Calculated properties

Crystal, Space group, System, Functional, Remark, Result, experimental value
PbSi5C5Sn, Cm, -, PW91, doubtful, N(E) within ~0.4 eV of EF 0.220 states/eV per atom, -
trigonal ordered Ga0.5Al2.5N2As, P3m1, "biaxial ε∥ = +1.5%, (0001) plane", DFT (r2SCAN), -, N(E) within ~0.4 eV of EF 0.082 states/eV per atom, -
rhombohedral Pb4CuSe4S4, R3m, "biaxial ε∥ = -1.2%, (0001) plane", PBE+D3, -, N(E) within ~0.4 eV of EF 0.456 states/eV per atom, -
orthorhombic Cu3LaBa2O7, -, -, vdW-DF2, doubtful, N(E) within ~0.4 eV of EF 0.429 states/eV per atom, -
trigonal ordered GeS1.5Se0.5, P3m1, -, DFT-LDA, -, N(E) within ~0.4 eV of EF 0.178 states/eV per atom, -
W3TaFe8, P3m1, -, DFT (PBE), doubtful, N(E) within ~0.4 eV of EF 1.163 states/eV per atom; electron spin polarization in an energy window around EF 7.34 %; max. atomic spin moment ms 1.373 μ_B, -
monoclinic Mo6WC7, Cm, "biaxial ε∥ = -2%, (100) plane", revPBE, -, N(E) within ~0.4 eV of EF 0.213 states/eV per atom, -
tetragonal Zn3Mn, P4/mmm, -, DFT (PBE), -, N(E) within ~0.4 eV of EF 0.429 states/eV per atom; max. atomic spin moment ms 2.791 μ_B, "Zn3Mn (α): ordered moment 2.5 μB (for Mn, neutron diffraction)"
hexagonal WN, P63mc, -, SCAN, -, N(E) within ~0.4 eV of EF 0.362 states/eV per atom, -
Hf3Ti5Si8, Pmm2, -, DFT-LDA, -, N(E) within ~0.4 eV of EF 0.515 states/eV per atom, -
rhombohedral Ni4Pd3, R-3m, spin-unpolarized, RPBE, doubtful, N(E) within ~0.4 eV of EF 1.960 states/eV per atom, -
rhombohedral ordered Nb0.75Ta0.25Co3, R-3m, -, LDA (VWN), -, N(E) within ~0.4 eV of EF 1.024 states/eV per atom, -